Calculated properties

Within DD-RSH-CAM, N on As's site in zinc-blende GaAs (F-43m) is found to have a nearest-neighbour distance dNN of N (neighbour: Ga), charge 0 of 2.09 Å and an off-centre displacement of the N atom at charge 0 of 0.00 Å.
Within HSE, N in an interstitial position in zinc-blende GaSb is found to have a nearest-neighbour distance dNN of N (neighbour: Ga), charge 0 of 1.88 Å and a nearest-neighbour distance dNN of N (neighbour: Ga), charge -1 of 1.85 Å.